First-principles data

When the Al<sub>i</sub> defect in wurtzite AlN in P6<sub>3</sub>mc (charge 0, spin 1/2, about Cs symmetry, nucleus: Al with 4 N at 1.87 to 1.91 Å, 2.83 Å from the atom with the most spin) is calculated with PBEsol on HSE06 geometries (remark: the isotropic part lacks core polarization), the ²⁷Al isotropic hyperfine coupling constant is 23.0 MHz and the axial part b of the aluminum-27 hyperfine interaction (A∥ = A<sub>iso</sub> + 2b) is 1.05 MHz.
When the Ge<sub>Al</sub> defect in alpha-Al<sub>2</sub>O<sub>3</sub> (charge -2, spin 1/2, about C3 symmetry, nucleus: Al with 6 O at 1.84 to 2.00 Å, 4.52 Å from the atom with the most spin, mean of 3 alike) is calculated with HSE06 hybrid DFT (remark: this charge is never the stable one; the isotropic part lacks core polarization), the ²⁷Al isotropic hyperfine coupling constant is 6.07 MHz and the axial part b of the aluminum-27 hyperfine interaction (A∥ = A<sub>iso</sub> + 2b) is 0.57 MHz.